First-principles data

Task: estimate the r2SCAN result for Tl6La4TiTa4O21 [P4/m].
Answer: calculated energy band gap 2.37 eV

Q: What does r2SCAN give for NbV5C3 [C2/m]?
A: The calculated energy band gap is 0.00 eV.

Q: What does HSE06 give for ThSiTe [I4/mmm]?
A: The calculated energy band gap is 0.00 eV.

Task: estimate the rev-vdW-DF2 result for rock-salt AgCl.
Answer: calculated energy band gap 0.82 eV
In the lab, it shows a band gap of 3.25 eV (0 K, indirect).

Task: estimate the r2SCAN result for KYZrO4 [P-42_1m].
Answer: calculated energy band gap 3.99 eV

Q: What does HSE06 give for Be3AlN3 [R3m]?
A: The calculated energy band gap is 4.92 eV.

Task: estimate the HSE06 result for Ca4HfN4 [Cmcm].
Answer: calculated energy band gap 2.51 eV

Task: estimate the HSE06 result for UO2(SeO3) [P2_1/m].
Answer: calculated energy band gap 4.13 eV